Simulation summary

Formula & Symmetry & Functional & Re(ε) at 633 nm & Dielectric loss factor ε″ at 633 nm wavelength \\
\hline
VNi15Ge4 & P4/mmm & DFT (r2SCAN) & -14 & 30 \\
InSc4SiN2 & P-6m2 & DFT (r2SCAN) & -1.4 & 12 \\
Pt2CaAs2 & P4/nmm & DFT (r2SCAN) & -6.1 & 10 \\
Au4La3Ge4 & Immm & DFT (r2SCAN) & 3.6 & 17 \\
Hf5AuSb3 & P63/mcm & DFT (r2SCAN) & 0.93 & 21 \\
Pd8SiBi2 & C2/m & DFT (r2SCAN) & -5.3 & 17 \\
Zn3Cu3Ni2 & Pmmm & DFT (r2SCAN) & -5.2 & 20 \\
Pd4Pt2Ag & R-3m & DFT (r2SCAN) & -16 & 18 \\
V3C & Pmmn & DFT (r2SCAN) & 5.0 & 29 \\
SnNi2Ti2Sb & R3m & DFT (r2SCAN) & 20 & 20 \\
La2PdIn & P4/mmm & DFT (r2SCAN) & -3.8 & 20 \\
Au9Pd2Ca3 & Immm & DFT (r2SCAN) & -2.5 & 13 \\
RhMg2Ca & Pnma & DFT (r2SCAN) & -6.5 & 13 \\
BaAuBi & I41md & r²SCAN+rVV10 & -2.6 & 20 \\
Al4RhY2Ge2 & I4/mmm & DFT (r2SCAN) & 6.3 & 15 \\
In3Cu8Mg & P3m1 & DFT (r2SCAN) & -21 & 31 \\
AgPt3La4 & Pmm2 & DFT (r2SCAN) & 0.41 & 10 \\
IrLa6P2Se3 & C2/m & r²SCAN+rVV10 & 7.3 & 1.9 \\
Mg3Sc2 & R-3m & DFT (r2SCAN) & -15 & 17 \\
GaPtRhHf & I-4m2 & DFT (r2SCAN) & 8.4 & 27 \\
CuPdMg4La2 & Amm2 & DFT (r2SCAN) & -10 & 22 \\
Cu6Si & R-3m & DFT (r2SCAN) & -7.8 & 8.0 \\
Pd5La3Ge & Imma & DFT (r2SCAN) & 1.3 & 18 \\
SnFe3Nb2 & P63/mmc & DFT (r2SCAN) & 3.3 & 23 \\
Cu6Zn2Sn & C2/m & DFT (r2SCAN) & -16 & 15 \\
La2RhGa4Sn2 & I4/mmm & DFT (r2SCAN) & 0.31 & 23 \\
AlPt7Ca2As3 & I-4m2 & DFT (r2SCAN) & -2.3 & 23 \\
GaRhCu2 & F-43m & DFT (r2SCAN) & -8.2 & 14 \\
L12-ordered Pd3Ni & - & DFT (r2SCAN) & -19 & 19 \\
MgAg & Pnma & DFT (r2SCAN) & -15 & 7.4 \\
Bi2PbTlCs & I-4m2 & r²SCAN+rVV10 & 12 & 16 \\
Zn2Au2Sr3Sb4 & P-3m1 & r²SCAN+rVV10 & 25 & 11 \\